{"formula": "orthorhombic HfTi₂Ta₂NbN₆", "sg": "Pmm2", "xc": "r2SCAN", "remark": "doubtful: the cell and its end members may not have kept one structure", "energy of mixing from HfTi2Nb3N6 and HfTi2Ta3N6 in the Pmm2 structure [meV/atom]": -2.808}